Calculated properties

Compound	System	Method	Remark	Result
clean Ta(110)	surface Ta atom (bonded to 10 Ta, and to Cl and Si of the adsorbate; 0.1 Å above the adsorbate-free surface's top heavy atom; one of 2 alike) beside reacted SiH2Cl2 (split into SiH (on Ta), H (on Ta) and 2 × Cl (on Ta)), adsorbed at a surface density of 0.81 × 10¹⁴ per cm²	r2SCAN+rVV10	other products may be lower	shortest Ta–Ta bond length 2.85 Å; longest Ta–Ta bond 3.35 Å; substrate–adsorbate bond distance d(Ta–Cl) 2.60 Å; substrate–adsorbate bond distance d(Ta–Si) 2.75 Å
gas-phase protolysis MoHCp2F + HF → MoCp2F2 + H2	-	ωB97M-V//ωB97X-D3(BJ)	this method missed its lab check on activation energies	activation enthalpy at 298 K relative to the separated reactants on the singlet surface 169.7 kJ mol⁻¹
surface reaction SiHCl3_ad → SiCl3_ad + H_ad on Si-terminated TaSi2(10-12) in the presence of 17.7 coadsorbed Ta per nm²	1.53 nm² surface supercell	optB88-vdW//rev-vdW-DF2	the same calculation in rev-vdW-DF2 missed its lab check on clean surfaces' barriers; the layer has a lower arrangement that the search missed; the surface itself rearranges; the path may rise further; only an estimate, as no saddle converged	transition-state energy referenced to the vapour-phase reactant -0.68 eV
β-silicon nitride	Pd substitutional on Si, charge +1, spin 1/2, about Cs symmetry, nucleus: N with 3 Si at 1.71 to 1.73 Å, 4.39 Å from the atom with the most spin	r2SCAN on HSE06 geometries	in a test radical the isotropic part was over 25% off the all-electron value	isotropic ¹⁴N hfcc 4.90 MHz; dipolar hyperfine coupling T of ¹⁴N (A∥ = A_iso + 2T) 1.82 MHz
O vacancy in the vicinity of the a-SiO2/a-La2O3 interface	1.8 Å into the amorphous La2O3 from interface 1, total charge 0, reaction: the O vacancy + H2 → 2 H on its cations	DFT (r2SCAN)	one path at one site in one model; the top is that of the reactants' approach, before the bond breaks; a lower spin state wasn't relaxed; not checked against measurements	transition-state energy relative to the isolated neutral site and gas-phase H2 0.24 eV
In2O3 with an amorphous structure	O atom (neighbours In at 2.10 Å (which has 5 O), In at 2.15 Å (5 O), In at 2.17 Å (6 O), In at 2.18 Å (6 O)), melt-quench model no. 6, without defects	DFT (r2SCAN)	not checked against measurements; a learned potential made the glass	O 1s binding energy shift without final-state effects, relative to the O average in the defect-free film 0.35 eV
GaS monolayer, free-standing, with one top-side S point vacancy and one Pb atom	-	HSE06+rVV10 on r2SCAN+rVV10 geometries	not checked against measurements; assumes that the spin changes freely	crossing barrier from the upper face to the lower face, with the landed adatom as initial state 3.11 eV; E_a for penetration of the sheet from below, from the landing site 1.75 eV
clean Mo(110)	surface Mo atom (bonded to 10 Mo, and to C of the adsorbate; level with the adsorbate-free surface's top heavy atom; one of 2 alike) beside intact adsorbed RuCp2, adsorbed at a surface density of 0.89 × 10¹⁴ per cm²	RPBE ΔSCF on r2SCAN+rVV10 geometries	its lab check passed, but had no case like this; partly dissociated, with a bond stretched by over 18%	Mo 3d5/2 core-level binding energy relative to E_F (calibrated against one experimental peak) 227.71 eV; Mo 3d5/2 core-level shift with respect to the substrate line -0.19 eV
amorphous In-Ga-Zn-O (In:Ga:Zn = 1:1:2)	O atom (bonded to 4 Zn; 2.91 Å from the defect) at an O vacancy holding two H (charge +2; as one H on metal and a hydroxyl; the missing O was bonded to 1 In, 1 Ga and 2 Zn; nearest metals Zn at 2.0 Å, Zn at 2.0 Å, In at 2.2 Å, Ga at 2.4 Å and Zn at 3.4 Å)	DFT (r2SCAN)	not checked against measurements; a learned potential made the glass; without the cell's charged background, about 0.2 eV higher per unit of positive charge; with the core hole its sign may differ	O 1s binding energy shift without final-state effects, relative to the O average in the defect-free film -0.26 eV; initial-state contribution to the O 1s binding energy shift, referenced to the same atom with no defect present 0.12 eV
near-interface V_Si at SiO2/4H-SiC(11-20)	0.7 Å deep in the 4H-SiC at interface 2, bonded to 3 C atoms and 1 O atoms	HISS	one site in one model; the defect moves or rebonds away from this site; includes a wider rearrangement of the stack; its rebonding leaves an atom further out short of a bond; the same calculation in HSE06 missed its lab check	Fermi level above the 4H-SiC VBM at which charge states +1 and -1 have equal formation energy 2.65 eV; Fermi level above the 4H-SiC VBM at which charge states -1 and -2 have equal formation energy 3.13 eV
diffusion of the interstitial O along the coincidence interface of Al-terminated θ-CuAl2(001) with TiN(001)	matched at 1:4 surface cells, rotated by 0°, TiN strained by 0.3% and 0.3%	DFT (r2SCAN)	this method missed its lab check; an idealized interface	migration energy along [010] 2.08 eV; migration energy along [-100] 2.08 eV; lowest-direction migration energy relative to bulk 0.72 eV; migration barrier in the easiest direction minus the bulk's, plus the segregation energy 0.46 eV
(101) surface of α-cristobalite SiO2 with 4.9 Q³ silanols/nm²	band of the Si-O stretch of OH bonded to Hf and Si (one mode per cell) at the reacting site after the step O-HfCl(OH)2* + H2O → O-Hf(OH)3* + HCl (earlier: HfCl4 binds at O-H and loses Cl as HCl, then H2O replaces the grafted group's Cl with OH, releasing HCl (twice)), 1.6 nm² supercell	r2SCAN+rVV10	the product may have lower forms	mean bond length ⟨r⟩ of the stretching bonds 1.668 Å; bond-parallel Cartesian force constant k_∥ between the two bonded atoms 19.9 eV/Å²
aqueous oxidation of the Si-Si bond of SiH2-SiH2 in the ring SiH2(SiH2)4 (a cluster model of amorphous silicon) by peracetic acid	3 extra explicit H2O, [etchant] = 1 M, multistep oxidation pathway	ωB97M-V/SMD//B3LYP-D4	this method missed its lab check	gas-phase electronic energy component of the Gibbs free energy of activation at 25 °C 109.7 kJ mol⁻¹; continuum solvation component of the Gibbs free energy barrier at 25 °C -56.4 kJ mol⁻¹; ZPE correction to the activation free energy at 25 °C -0.7 kJ mol⁻¹; thermal contribution to the activation enthalpy (excluding zero-point energy) at 25 °C 1.9 kJ mol⁻¹; entropic barrier −TΔS‡ at 25 °C 50.7 kJ mol⁻¹
MFM capacitor at V = 0 (film: Pca21 Hf0.5Zr0.5O2 (001), both electrodes: TiN (111) with Ti termination)	8-cation-plane film, ordered alloy, TiN (rock salt) strained in-plane to the film, abrupt interfaces, single domain, P referenced to cubic fluorite, Mo replacing the metal in the electrode's interfacial plane at the top interface, P pointing toward the top interface	TASK on r2SCAN+rVV10 geometries	not checked against measurements; the reference film became distorted at an interface	change in the top-interface n-type Schottky barrier height relative to the unmodified interface 1.80 eV
AlH2(CH3)* → AlH(CH3)* + H* on Al/Cu-terminated η2-CuAl(001) (axes b < c < a)	-	optB88-vdW//rev-vdW-DF2	this method puts whole depositions too far uphill	ΔE_r (each adsorbed species calculated separately) 0.12 eV
LiNbO3-type lithium tantalate	Br substitutional on O	DD-RSH-CAM	-	Br–Li nearest-neighbour bond length for charge 0 2.29 Å; magnitude of the Br displacement from its lattice site for defect charge 0 0.38 Å